Relaxed structures from a DFT study of an O vacancy near the interface of SiO2 on the polar faces of 4H-SiC (model 3)

They can include metastable forms and reference structures, such as a clean host or a free molecule. Learned potentials proposed many of the starting structures, and made any amorphous part.

A reaction's end (C91H9O61Si119, charge +1), relaxed in HSE06:
280
Lattice="11.0972 0 0 -0.4268 11.089 0 -0.2774 0.1456 26.3739" pbc="T T T"
C 4.123 4.484 0.624
C 3.303 7.466 0.562
C 8.531 8.91 0.558
C 0.052 0.066 0.678
C 8.024 0.791 0.667
C 5.025 1.527 0.726
C 10.142 3.012 0.735
C 7.13 3.753 0.697
C 1.174 5.204 0.744
C 6.319 6.7 0.74
C 0.361 8.142 0.733
C 5.501 9.652 0.679
C 1.981 2.196 0.793
C 9.331 5.91 0.783
C 2.419 10.412 0.803
Si 9.778 1.262 1.26
Si 6.729 2.014 1.339
Si 3.726 2.752 1.286
Si 5.844 4.974 1.318
Si 2.882 5.732 1.273
Si 8.033 7.189 1.299
Si 5.021 7.937 1.291
Si 2.052 8.649 1.335
Si 10.229 9.427 1.262
Si 7.206 10.146 1.283
Si 4.187 10.887 1.298
Si 0.74 3.493 1.366
Si 8.844 4.196 1.368
Si -0.064 6.439 1.375
Si 1.631 0.533 1.612
C 9.741 1.265 3.177
C 6.736 2.009 3.207
C 3.733 2.754 3.188
C 0.754 3.493 3.24
C 8.861 4.217 3.23
C 5.865 4.97 3.195
C 2.895 5.723 3.174
C -0.084 6.449 3.238
C 8.037 7.191 3.176
C 5.019 7.93 3.179
C 2.05 8.656 3.222
C 10.169 9.408 3.172
C 7.194 10.133 3.169
C 4.174 10.877 3.195
C 1.618 0.53 3.395
Si 6.319 0.272 3.822
Si 8.45 2.487 3.843
Si 5.446 3.244 3.833
Si 2.468 3.996 3.839
Si 7.582 5.461 3.831
Si 4.592 6.208 3.83
Si 9.736 7.691 3.841
Si 6.739 8.416 3.814
Si 3.75 9.158 3.848
Si 8.893 10.634 3.829
Si 3.35 1.036 3.888
Si 0.319 1.782 3.901
Si 10.575 4.726 3.867
Si 1.625 6.938 3.861
Si 0.763 9.868 3.897
C 6.318 0.275 5.713
C 8.45 2.499 5.728
C 5.455 3.246 5.718
C 2.472 3.994 5.73
C 10.582 4.734 5.747
C 7.588 5.469 5.718
C 4.596 6.208 5.718
C 1.621 6.944 5.745
C 9.729 7.69 5.731
C 6.735 8.415 5.706
C 3.747 9.161 5.736
C 8.882 10.633 5.724
C 3.338 1.033 5.763
C 0.33 1.778 5.772
C 0.761 9.886 5.776
Si 6.736 2.006 6.34
Si 8.873 4.234 6.349
Si 5.876 4.976 6.344
Si 8.02 7.194 6.349
Si 7.172 10.134 6.348
Si 1.617 0.539 6.388
Si 9.725 1.269 6.37
Si 3.751 2.764 6.366
Si 0.767 3.506 6.381
Si 2.897 5.715 6.37
Si -0.086 6.461 6.374
Si 5.026 7.928 6.355
Si 2.047 8.662 6.392
Si 10.151 9.405 6.391
Si 4.184 10.881 6.369
C 9.727 1.269 8.24
C 6.731 2.008 8.217
C 3.743 2.765 8.239
C 8.881 4.241 8.223
C 5.873 4.979 8.223
C 8.025 7.197 8.229
C 5.022 7.928 8.24
C 7.17 10.13 8.234
C 4.176 10.883 8.246
C 1.614 0.544 8.278
C 0.771 3.507 8.262
C 2.893 5.72 8.253
C -0.081 6.471 8.26
C 2.044 8.67 8.278
C 10.155 9.412 8.279
Si 8.019 0.772 8.848
Si 7.165 3.745 8.822
Si 10.999 0.049 8.917
Si 5.014 1.528 8.86
Si 2.05 2.275 8.907
Si 10.155 2.994 8.862
Si 4.162 4.483 8.878
Si 1.19 5.235 8.902
Si 9.309 5.974 8.867
Si 6.319 6.707 8.854
Si 3.317 7.435 8.909
Si 0.339 8.192 8.933
Si 8.454 8.909 8.906
Si 5.458 9.65 8.871
Si 2.469 10.396 8.903
C 8.012 0.764 10.716
C 5.002 1.531 10.738
C 10.156 2.988 10.736
C 7.17 3.751 10.682
C 9.327 5.982 10.748
C 6.327 6.712 10.728
C -0.106 0.061 10.824
C 2.053 2.286 10.811
C 4.153 4.487 10.767
C 1.185 5.242 10.798
C 3.308 7.432 10.816
C 8.464 8.902 10.818
C 5.454 9.646 10.754
C 2.465 10.404 10.794
C 0.344 8.209 10.85
Si 6.731 2.017 11.264
Si 8.889 4.245 11.293
Si 5.882 4.984 11.29
Si 1.614 0.557 11.423
Si 9.674 1.29 11.412
Si 0.746 3.516 11.397
Si 8.032 7.156 11.422
Si 5.033 7.915 11.379
Si 7.164 10.136 11.377
Si 4.182 10.889 11.377
Si 3.769 2.776 11.455
Si 2.882 5.702 11.465
Si -0.078 6.478 11.451
Si 2.059 8.697 11.479
Si 10.155 9.438 11.504
C 6.725 2.001 13.07
C 8.917 4.26 13.113
C 5.864 4.992 13.104
C 1.613 0.595 13.304
C 9.618 1.308 13.335
C 0.717 3.527 13.275
C 8.035 7.11 13.346
C 5.038 7.882 13.253
C 7.149 10.115 13.253
C 4.202 10.889 13.259
C 3.804 2.785 13.431
C 2.875 5.682 13.426
C -0.054 6.494 13.37
C 2.09 8.729 13.412
C 10.158 9.469 13.465
Si 6.334 0.342 13.763
Si 0.246 1.804 13.822
Si 8.29 2.661 13.835
Si 6.75 8.356 13.829
Si 3.368 1.027 13.9
Si 5.659 3.304 13.865
Si 10.52 4.768 13.877
Si 7.544 5.267 13.858
Si 4.645 6.139 13.861
Si 3.866 9.167 13.945
Si 2.398 3.919 14.022
Si 1.659 7.005 14.023
Si 9.721 7.69 13.998
Si 0.812 10 14.048
Si 8.783 10.675 13.993
C 7.171 3.733 15.08
O 6.461 0.586 15.377
O 0.095 1.884 15.432
O 3.426 0.841 15.523
O 10.211 4.843 15.512
O 4.876 5.921 15.475
H 9.701 7.659 15.48
O 6.72 8.26 15.454
O 4.242 9.154 15.574
O 8.46 10.723 15.63
O 2.059 3.644 15.652
O 1.775 7.211 15.661
O 1.012 10.253 15.693
H 7.174 3.727 16.165
Si 1.023 2.659 16.494
Si 5.563 8.758 16.469
Si 7.11 11.133 16.454
Si 2.393 0.175 16.57
Si 10.525 4.89 17.096
Si 4.718 6.061 17.07
Si 1.866 6.771 17.215
O 1.707 1.458 17.31
O 6.304 9.964 17.258
O 7.878 1.209 17.513
O 0.026 3.442 17.498
O 0.587 5.894 17.491
O 3.18 5.89 17.473
O 5.215 7.551 17.483
O 2.693 10.539 17.805
O 5.51 4.914 17.872
O 9.347 5.46 18.062
O 1.832 7.856 18.419
Si 7.564 1.676 19.006
O 7.015 3.196 19.074
Si 5.725 4.151 19.276
Si 2.536 10.569 19.412
Si 9.606 6.255 19.471
O 10.539 7.592 19.472
O 6.466 0.714 19.727
O 4.45 3.254 19.72
Si 0.926 8.214 19.721
O 1.132 9.832 19.833
O 8.94 1.58 19.867
O 3.791 9.684 19.948
O 3.005 0.991 20.022
O 8.16 6.759 19.967
O 6.034 5.266 20.424
O 5.861 7.951 20.438
O 10.241 5.146 20.489
Si 3.768 2.213 20.77
Si 6.77 6.666 20.754
Si 4.757 8.983 21.025
O 1.388 7.638 21.179
Si 6.192 0.642 21.331
Si 8.982 1.589 21.473
O 4.911 1.541 21.703
O 2.794 3.046 21.756
O 5.55 10.189 21.78
Si 10.271 4.449 21.935
O 7.483 1.317 22.039
O 9.532 3.016 21.983
O 3.849 8.11 22.025
O 9.862 0.347 22.053
O 2.812 5.686 22.082
Si 2.505 7.264 22.282
O 7.142 6.674 22.364
O 0.641 4.275 22.543
Si 2.251 4.277 22.64
O 9.477 5.465 22.937
Si 8.102 6.054 23.457
Si 9.56 10.984 23.585
O 2.091 7.56 23.862
O 9.272 9.431 23.974
O 0.371 0.308 24.051
O 2.665 4.201 24.218
O 8.893 0.591 24.525
O 7.438 5.091 24.517
O 8.565 7.231 24.636
O 6.667 8.946 24.634
O 4.082 9.021 24.645
O 6.184 0.206 24.73
O 7.367 2.537 24.658
O 5.183 3.89 24.678
O 4.153 6.322 24.76
Si 3.256 7.666 25.033
Si 3.895 4.75 25.129
Si 8.205 8.863 25.064
Si 7.513 1.042 25.204
Si 6.693 3.858 25.233
Si 5.375 9.782 25.214
Si 0.901 0.519 25.545
H 8.735 6.731 25.484
O 1.434 2.065 25.752
O 1.78 10.619 25.758
H 4.735 1.667 26.004
H 9.893 3.197 26.012
H 0.854 5.331 26.02
H 6.021 6.828 26.02
H 0.136 8.251 26.01
H 9.268 5.708 26.137
